DFT results

## amorphous gallium zinc oxide with an atomic Ga:Zn ratio of 5:1, Ga atom (bonded to 5 O; 3.23 Å from the defect) at interstitial H (charge -1; as H on metal; nearest metals Ga at 1.7 Å, Zn at 1.7 Å, Ga at 3.0 Å, Ga at 3.1 Å and Ga at 3.2 Å)
r2SCAN results
remark: not checked against measurements; a learned potential made the glass; usually not the lowest form at this charge; includes a lasting rearrangement of the glass; without the cell's charged background, about 0.2 eV higher per unit of positive charge; with the core hole its sign may differ
initial-state Ga 1s binding-energy shift (relative to its element's mean in the defect-free film): -0.12 eV
initial-state Ga 1s binding-energy shift (relative to the same atom without the defect): 0.20 eV

## amorphous indium gallium oxide with an atomic In:Ga ratio of 1:1, Ga atom (bonded to 5 O; 3.75 Å from the defect) at an O vacancy (charge 0; the missing O was bonded to 2 In and 2 Ga; nearest metals Ga at 1.3 Å, In at 1.9 Å, In at 2.2 Å, Ga at 2.6 Å and Ga at 3.6 Å)
r2SCAN results
remark: not checked against measurements; a learned potential made the glass; with the core hole its sign may differ
initial-state Ga 1s binding-energy shift (relative to its element's mean in the defect-free film): 0.10 eV
initial-state Ga 1s binding-energy shift (relative to the same atom without the defect): -0.04 eV

## amorphous indium gallium oxide with an atomic In:Ga ratio of 1:2, Ga atom (bonded to 5 O; 3.41 Å from the defect) at an O vacancy with two H 3.5 and 4.1 Å away (charge 0; as two H on metals; the missing O was bonded to 1 In and 2 Ga; the metals nearest to the vacant site are Ga at 2.0 Å, In at 2.0 Å, Ga at 2.3 Å, In at 3.0 Å and In at 3.5 Å)
r2SCAN results
remark: not checked against measurements; a learned potential made the glass; with the core hole its sign may differ
initial-state Ga 1s binding-energy shift (relative to its element's mean in the defect-free film): 0.07 eV
initial-state Ga 1s binding-energy shift (relative to the same atom without the defect): -0.02 eV

## amorphous gallium zinc oxide with an atomic Ga:Zn ratio of 1:1, Ga atom (bonded to 4 O; 3.73 Å from the defect) at an O vacancy holding two H (charge +2; as one H on metal and a hydroxyl; the missing O was bonded to 2 Ga and 1 Zn; nearest metals Ga at 1.8 Å, Zn at 2.2 Å, Ga at 2.9 Å, Zn at 3.1 Å and Ga at 3.2 Å)
r2SCAN results
remark: not checked against measurements; a learned potential made the glass; without the cell's charged background, about 0.2 eV higher per unit of positive charge; with the core hole its sign may differ
initial-state Ga 1s binding-energy shift (relative to its element's mean in the defect-free film): 0.12 eV
initial-state Ga 1s binding-energy shift (relative to the same atom without the defect): 0.07 eV